TlBa2Ca2Cu3O9 (P4/mmm) by r²SCAN => density ρ 6.45 g/cm3, formation energy ΔEcp relative to the most competing phases 23 meV/atom, cohesive energy per atom 4.67 eV atom⁻¹, N(EF) 0.20 per eV per atom
KVCl3 (P63/mmc) by PBE+U => density ρ 2.45 g/cm3
PbGeO3 (Pm-3m) by r²SCAN => density ρ 9.61 g/cm3, formation energy ΔEcp relative to the most competing phases 177 meV/atom, cohesive energy per atom 4.51 eV atom⁻¹ [experiment: PbGeO3 (phase not stated): density 6.54 g/cm³ (single crystal)]
Na4MnOF4 (R3m) by r²SCAN => density ρ 3.21 g/cm3, formation energy ΔEcp relative to the most competing phases 25 meV/atom, cohesive energy per atom 4.11 eV atom⁻¹
SrNiO3 (P63mc) by GGA-PBE => density ρ 5.17 g/cm3, formation energy ΔEcp relative to the most competing phases -66 meV/atom, cohesive energy per atom 4.82 eV atom⁻¹
U2Fe3Si (P63/mmc) by r²SCAN => density ρ 12.42 g/cm3, formation energy ΔEcp relative to the most competing phases -16 meV/atom, cohesive energy per atom 5.15 eV atom⁻¹, N(EF) 1.11 per eV per atom
NiGaO(AsO4) (C2/c) by r²SCAN => density ρ 5.18 g/cm3, formation energy ΔEcp relative to the most competing phases 34 meV/atom, cohesive energy per atom 4.60 eV atom⁻¹
NiPt3 (P4/mmm) by GGA-PBEsol => density ρ 19.18 g/cm3, N(EF) 1.41 per eV per atom
K4MnAsCl3 (P4/nmm) by GGA-PBE => density ρ 2.41 g/cm3, formation energy ΔEcp relative to the most competing phases 13 meV/atom, cohesive energy per atom 3.07 eV atom⁻¹
P3N3Br10 (Cm) by r²SCAN+D4 => density ρ 3.09 g/cm3, formation energy ΔEcp relative to the most competing phases 79 meV/atom
Li3TaS4 (P-43m) by r²SCAN => density ρ 2.45 g/cm3, formation energy ΔEcp relative to the most competing phases 54 meV/atom, cohesive energy per atom 4.40 eV atom⁻¹
RbI (P63/mmc) by rev-vdW-DF2 => density ρ 2.87 g/cm3, formation energy ΔEcp relative to the most competing phases 91 meV/atom [experiment: RbI (NaCl type, Fm-3m): density 3.55 g/cm³]
GdPt2BeSi (I4mm) by r²SCAN => density ρ 12.08 g/cm3, formation energy ΔEcp relative to the most competing phases 50 meV/atom, cohesive energy per atom 5.78 eV atom⁻¹, N(EF) 0.31 per eV per atom
ZrNbO4F (P2221) by r²SCAN => density ρ 4.75 g/cm3, formation energy ΔEcp relative to the most competing phases 33 meV/atom, cohesive energy per atom 6.82 eV atom⁻¹
Cs2V4O11 (C2/m), spin polarization neglected by r²SCAN+U => density ρ 2.41 g/cm3
Pa3BiN (Pm-3m) by r²SCAN => density ρ 13.98 g/cm3, cohesive energy per atom 5.96 eV atom⁻¹, N(EF) 1.34 per eV per atom
Ti2VS4 (C2/m) by r²SCAN+D4 => density ρ 3.87 g/cm3, formation energy ΔEcp relative to the most competing phases -16 meV/atom, N(EF) 0.30 per eV per atom
Cr2V2O7 (P-1) by r²SCAN+U => density ρ 4.82 g/cm3, formation energy ΔEcp relative to the most competing phases 7 meV/atom
ScB3O6 (C2) by r²SCAN => density ρ 2.51 g/cm3, formation energy ΔEcp relative to the most competing phases 42 meV/atom, cohesive energy per atom 6.84 eV atom⁻¹
Hf2NiAs2 (P63/mmc) by r²SCAN => density ρ 11.05 g/cm3, formation energy ΔEcp relative to the most competing phases -2 meV/atom, cohesive energy per atom 5.59 eV atom⁻¹, N(EF) 0.13 per eV per atom
TlBa2SbO6 (Fm-3m) by r²SCAN => density ρ 7.76 g/cm3, formation energy ΔEcp relative to the most competing phases 5 meV/atom, cohesive energy per atom 4.68 eV atom⁻¹
NaCuNb2S4 (R3m) by r²SCAN => density ρ 4.83 g/cm3, formation energy ΔEcp relative to the most competing phases 84 meV/atom, cohesive energy per atom 4.85 eV atom⁻¹
Ti3W15In2 (P4/mmm), spin polarization neglected by r²SCAN => density ρ 15.77 g/cm3, cohesive energy per atom 6.97 eV atom⁻¹, N(EF) 0.46 per eV per atom
K2PdS2 (Immm) by r²SCAN => density ρ 3.41 g/cm3, formation energy ΔEcp relative to the most competing phases -72 meV/atom
Rb2SnAs2 (Ibam) by r²SCAN => density ρ 3.96 g/cm3, formation energy ΔEcp relative to the most competing phases -32 meV/atom, cohesive energy per atom 2.65 eV atom⁻¹
InSnBi7 (R-3m) by r²SCAN => density ρ 8.45 g/cm3, formation energy ΔEcp relative to the most competing phases 58 meV/atom, cohesive energy per atom 2.37 eV atom⁻¹, N(EF) 0.25 per eV per atom
Mg2AuIn2 (Cmmm) by GGA-PBE => density ρ 7.05 g/cm3, cohesive energy per atom 2.41 eV atom⁻¹, N(EF) 0.39 per eV per atom
CaCoSi (P4/nmm) by GGA-PBEsol => density ρ 3.90 g/cm3, N(EF) 0.63 per eV per atom
CrS (Pbcm) by GGA-PBE => density ρ 4.59 g/cm3, formation energy ΔEcp relative to the most competing phases 103 meV/atom, cohesive energy per atom 4.11 eV atom⁻¹, N(EF) 0.63 per eV per atom [experiment: CrS (phase not stated): density 4.091 g/cm³ (x-ray), cohesive energy 4.27 eV per atom (heats of formation)]
CeCoNiAl (P63mc) by r²SCAN => density ρ 7.00 g/cm3, cohesive energy per atom 4.57 eV atom⁻¹, N(EF) 0.795 per eV per atom
SrLa2O3(O2) (P63/mmc) by r²SCAN => density ρ 5.67 g/cm3, formation energy ΔEcp relative to the most competing phases 111 meV/atom, cohesive energy per atom 5.97 eV atom⁻¹
double perovskite Sr2CuWO6 by r²SCAN+rVV10 => density ρ 7.02 g/cm3